Computed values

Zr5Ge1.5Pt1.5 in P63/mcm, #193, random alloy
functional: r²SCAN
enthalpy of formation: -0.85 eV atom⁻¹